DFT results

tetragonal Ta5GaSn2 [#140], (211) facet | r2SCAN meta-GGA | surface energy: 2.08 J/m2
tetragonal La2MnO4 [#138] | r2SCAN+U | bulk modulus: 126 GPa
tetragonal LuHfN2 [#123], element: Hf | r2SCAN, harmonic | lowest optical phonon at Γ (negative if imaginary) by r2SCAN: 149 cm⁻¹ | highest phonon at Γ without the LO shift by r2SCAN: 524 cm⁻¹ | lowest phonon among the waves that double the cell (negative if imaginary) by r2SCAN: 100 cm⁻¹ | most imaginary phonon (negative, or 0 if there is none) by r2SCAN: 0 cm⁻¹ | top of the phonon spectrum by r2SCAN: 620 cm⁻¹ | mean phonon frequency by r2SCAN: 313 cm⁻¹
orthorhombic Cs2GeCl2F2 [#42] | r2SCAN+rVV10 | bulk modulus: 18 GPa